First-principles data

formula, space group, functional, volume [Å³/atom]
ordered Mo0.5W0.5C, "P3m1, trigonal", PBEsol, 12.3